1. C15 HfZn2 (space group Fd-3m): vdW-DF2 spin moment of Hf 0.33 μB